Simulation summary

At the r2SCAN level, hexagonal Y₃Mg₃Cu₂Ga (P6̄2m) shows a hyperbolic bandwidth of 0.00 eV and an avg. Im ε_inter for λ from 800 to 2500 nm of 36.
According to r2SCAN, HfNb2Mo (P4/mmm) has a hyperbolic bandwidth of 0.00 eV and an avg. Im ε_inter for λ from 800 to 2500 nm of 37.
At the r2SCAN level, orthorhombic La₅YGa₆ (Cmmm) shows a hyperbolic bandwidth of 0.00 eV and an avg. Im ε_inter for λ from 800 to 2500 nm of 37.
At the r2SCAN level, hexagonal ordered Hf₀.₅Ti₀.₅P (P6̄m2) shows a hyperbolic bandwidth of 0.00 eV and an avg. Im ε_inter for λ from 800 to 2500 nm of 37.
According to r2SCAN, Ta4MoRh (P4/mmm) has a hyperbolic bandwidth of 0.00 eV and an avg. Im ε_inter for λ from 800 to 2500 nm of 49.
At the r2SCAN level, orthorhombic Y₆Ru₂Ga (Immm) shows a hyperbolic bandwidth of 0.00 eV and an avg. Im ε_inter for λ from 800 to 2500 nm of 36.
At the r2SCAN level, orthorhombic Pd₂PtGe₂ (Cmc2₁) shows a hyperbolic bandwidth of 0.00 eV and an avg. Im ε_inter for λ from 800 to 2500 nm of 42.
According to r2SCAN, rhombohedral Mg₄Ag₂Ga (R3̄m) has a hyperbolic bandwidth of 0.00 eV and an avg. Im ε_inter for λ from 800 to 2500 nm of 50.
At the r2SCAN level, Ni7AlSn2As2 (I4/mmm) shows a hyperbolic bandwidth of 0.00 eV and an avg. Im ε_inter for λ from 800 to 2500 nm of 44.
According to r2SCAN, monoclinic Ba₅LaPt₄ (C2/m) has a hyperbolic bandwidth of 0.00 eV and an avg. Im ε_inter for λ from 800 to 2500 nm of 21.
According to r2SCAN, hexagonal SrZnAl (P6̄m2) has a hyperbolic bandwidth of 0.00 eV and an avg. Im ε_inter for λ from 800 to 2500 nm of 27.
According to r2SCAN, tetragonal PtIn₄ (I4/mmm) has a hyperbolic bandwidth of 0.00 eV and an avg. Im ε_inter for λ from 800 to 2500 nm of 31.
According to r2SCAN, YAu2Ga3 (C2/m) has a hyperbolic bandwidth of 0.00 eV and an avg. Im ε_inter for λ from 800 to 2500 nm of 39.
At the r2SCAN level, tetragonal SrTiAsF (P4/nmm) shows a hyperbolic bandwidth of 0.17 eV and an avg. Im ε_inter for λ from 800 to 2500 nm of 3.2.
At the r2SCAN level, monoclinic Ca₈Au₂In (C2/m) shows a hyperbolic bandwidth of 0.00 eV and an avg. Im ε_inter for λ from 800 to 2500 nm of 40.
At the r2SCAN level, monoclinic Ag₂Au₃Ga₂ (C2/m) shows a hyperbolic bandwidth of 0.00 eV and an avg. Im ε_inter for λ from 800 to 2500 nm of 47.